First-principles data

formula, case, method, remark, "E_B(Sb 3d5/2) (adsorbate-free surface E_vac = 0, calibrated to one experimental line) [eV]"
low-cristobalite SiO2 (101) facet terminated by single silanols at 4.9/nm², "Sb atom (in C5H14OSbSeSi; bonded to O and Se, and to O of the surface) of the adsorbed product of the step O-Sb(OEt)2* + Se(SiMe3)2 → O-Sb(OEt)(Se(SiMe3))* + SiMe3(OEt) (earlier: Sb(OEt)3 binds at O-H and loses OEt as EtOH), 0.61 nm⁻² coverage", PBEsol ΔSCF on r2SCAN+rVV10 geometries, "its lab check passed, but had no case like this; its calibration, in a metal, may not carry over; the product may have lower forms; less sure, as electrons probably drifted into a level that the hole pulls down", 535.77